Calculations on an O atom (bonded to 2 In and 1 Zn; 3.58 Å from the defect) at an O vacancy (charge +2; the missing O was bonded to 1 In, 1 Ga and 1 Zn; nearest metals Ga at 1.9 Å, Zn at 2.1 Å, In at 3.0 Å, In at 3.1 Å and In at 3.4 Å) in amorphous In-Ga-Zn oxide (In:Ga:Zn = 1:2:1) with LAK on r²SCAN geometries (remark: such values missed their lab check; a learned potential made the glass; the structure isn't a minimum in HSE06; includes a lasting rearrangement of the glass) yield a nuclear quadrupole coupling constant C_Q of ¹⁷O of 5.34 MHz. Calculations on an O atom (bonded to 3 In; 2.95 Å from the defect) at an O vacancy holding one H (charge +1; as H on metal; the missing O was bonded to 1 In, 2 Ga and 1 Zn; nearest metals Ga at 1.9 Å, In at 2.4 Å, Zn at 2.5 Å, Ga at 2.6 Å and Ga at 3.5 Å) in amorphous In-Ga-Zn-O (In:Ga:Zn = 3:2:1) with HSE06 on r²SCAN geometries (remark: such values missed their lab check; a learned potential made the glass) yield a nuclear quadrupole coupling constant C_Q of ¹⁷O of 5.41 MHz. With LAK on r²SCAN geometries, we obtain for an O atom (bonded to 2 In and 2 Ga; 3.87 Å from the defect) at an O vacancy holding one H (charge -1; as H on metal; the missing O was bonded to 4 In; nearest metals In at 2.1 Å, In at 2.2 Å, In at 2.3 Å, In at 2.4 Å and Ga at 2.7 Å) in non-crystalline In-Ga oxide of metal composition In:Ga = 2:1 (remark: such values missed their lab check; a learned potential made the glass; it may ionize in a larger cell; metals trap two of the electrons, and in HSE06 such forms are almost never as stable as charge +1) a nuclear quadrupole coupling constant C_Q of ¹⁷O of 3.25 MHz. Calculations on an O atom (bonded to 1 In and 2 Ga; 3.06 Å from the defect) at an O vacancy (charge 0; the missing O was bonded to 2 In, 1 Ga and 1 Zn; nearest metals Zn at 1.6 Å, Ga at 1.7 Å, In at 2.4 Å, In at 2.6 Å and In at 3.5 Å) in amorphous In-Ga-Zn-O (In:Ga:Zn = 2:3:1) with DFT-r2SCAN (remark: such values missed their lab check; a learned potential made the glass) yield a nuclear quadrupole coupling constant C_Q of ¹⁷O of 4.64 MHz and a ηQ of 0.32. With DFT-r2SCAN, we obtain for an O atom (neighbours Ga at 1.85 Å (which has 4 O), Ga at 1.87 Å (4 O), Ga at 1.92 Å (4 O); 3.99 Å from the defect) at an O vacancy (charge +2; the missing O was bonded to 2 Ga and 1 Zn; nearest metals Ga at 2.1 Å, Zn at 2.1 Å, Ga at 2.5 Å, Zn at 2.8 Å and Ga at 3.1 Å) in non-crystalline Ga-Zn oxide of metal composition Ga:Zn = 2:1 (remark: such values missed their lab check; a learned potential made the glass; includes a lasting rearrangement of the glass) a nuclear quadrupole coupling constant C_Q of ¹⁷O of 5.53 MHz and a ηQ of 0.33. With HSE06 on r²SCAN geometries, we obtain for an O atom (bonded to 1 In, 2 Ga and 1 Zn; to 1 In and 2 Ga without the defect; 2.42 Å from the defect) at an O vacancy holding two H (charge 0; as two H on metals; the missing O was bonded to 2 In and 1 Ga; nearest metals In at 1.8 Å, Ga at 2.0 Å, In at 2.9 Å, Zn at 3.1 Å and In at 3.3 Å) in amorphous In-Ga-Zn-O (In:Ga:Zn = 3:1:1) (remark: such values missed their lab check; a learned potential made the glass; includes a lasting rearrangement of the glass) a nuclear quadrupole coupling constant C_Q of ¹⁷O of 4.08 MHz. Calculations on an O atom (bonded to 1 In and 3 Zn at 1.93 to 2.26 Å) in non-crystalline In-Zn oxide of metal composition In:Zn = 1:3 (pristine, quenched model 5) with r²SCAN with semicore states (remark: such values missed their lab check; a learned potential made the glass) yield a nuclear quadrupole coupling constant C_Q of ¹⁷O of -2.07 MHz. Calculations on an O atom (bonded to 4 In; 3.06 Å from the defect) at interstitial H (charge -1; as H on metal; nearest metals In at 1.8 Å, Ga at 2.1 Å, In at 2.7 Å, In at 2.9 Å and In at 3.3 Å) in non-crystalline In-Ga oxide of metal composition In:Ga = 3:1 with HSE06 on r²SCAN geometries (remark: such values missed their lab check; a learned potential made the glass; usually not the lowest form at this charge) yield a nuclear quadrupole coupling constant C_Q of ¹⁷O of -1.60 MHz. Calculations on an O atom (bonded to 1 In, 1 Ga and 1 Zn; 2.76 Å from the defect) at an O vacancy holding two H (charge 0; as two H on metals; the missing O was bonded to 4 Zn; nearest metals Zn at 1.9 Å, Zn at 1.9 Å, Zn at 1.9 Å, Zn at 2.2 Å and Ga at 3.5 Å) in amorphous In-Ga-Zn-O (In:Ga:Zn = 5:1:6) with DFT-r2SCAN (remark: such values missed their lab check; a learned potential made the glass) yield a nuclear quadrupole coupling constant C_Q of ¹⁷O of 4.10 MHz and a ηQ of 0.40. Calculations on an O atom (bonded to 2 Ga and 1 Zn; 2.63 Å from the defect) at an O vacancy holding one H (charge -1; as H on metal; the missing O was bonded to 1 Ga and 3 Zn; nearest metals Zn at 1.5 Å, Ga at 1.7 Å, Zn at 2.0 Å, Zn at 2.3 Å and Ga at 3.5 Å) in amorphous In-Ga-Zn-O (In:Ga:Zn = 1:3:6) with LAK on r²SCAN geometries (remark: such values missed their lab check; a learned potential made the glass; metals trap two of the electrons, and in HSE06 such forms are almost never as stable as charge +1) yield a nuclear quadrupole coupling constant C_Q of ¹⁷O of 5.21 MHz. Calculations on an O atom (neighbours Ga at 1.85 Å (which has 4 O), Ga at 1.88 Å (4 O), Ga at 1.93 Å (4 O); 2.43 Å from the defect) at an O vacancy (charge +2; the missing O was bonded to 3 Ga; nearest metals Ga at 2.0 Å, Ga at 2.1 Å, Ga at 2.7 Å, Ga at 2.7 Å and Zn at 3.2 Å) in non-crystalline Ga-Zn oxide of metal composition Ga:Zn = 5:1 with HSE06 on r²SCAN geometries (remark: such values missed their lab check; a learned potential made the glass) yield a nuclear quadrupole coupling constant C_Q of ¹⁷O of 7.16 MHz and a ηQ of 0.45. Calculations on an O atom (bonded to 1 In and 2 Ga; 3.04 Å from the defect) at an O vacancy (charge +2; the missing O was bonded to 1 In and 2 Ga; nearest metals Ga at 2.1 Å, Ga at 2.4 Å, Ga at 2.8 Å, In at 3.2 Å and Ga at 3.4 Å) in non-crystalline In-Ga oxide of metal composition In:Ga = 1:2 with LAK on r²SCAN geometries (remark: such values missed their lab check; a learned potential made the glass; includes a lasting rearrangement of the glass) yield a nuclear quadrupole coupling constant C_Q of ¹⁷O of 5.73 MHz.